Simulation summary

Calculations on Ga substituting for Si in La2O9Si3 (P6_3/m) (1 in 6) with MACE-MPA-0 (machine-learned potential) yield a substitution energy of 4.40 eV.
Calculations on C substituting for As (next to 1 B) in AlBAs2 (R3m) (1 in 14) with PET-OMAD-S+D3(BJ) (machine-learned potential) yield a substitution energy of -0.23 eV.